First-principles data

TlAuI2Br2 [No. 15]; r2SCAN+rVV10; average nearest-neighbor distance for bromine atoms 2.486 Å; average nearest-neighbor distance for iodine atoms 2.622 Å
hafnium zirconium oxide Hf3ZrO8 [No. 12]; PET-OMat-S (machine-learned potential); lowest zone-centre optic mode frequency (negative when imaginary) 81.61 cm^-1
rubidium sodium zinc phosphide RbNaZn2P2 [No. 99]; DFT (LDA); mean atomic volume 21.2 Å^3/atom
NiAsTe [No. 31]; DFT-r2SCAN (remark: without LO-TO splitting); top zone-centre optical mode 234 cm^-1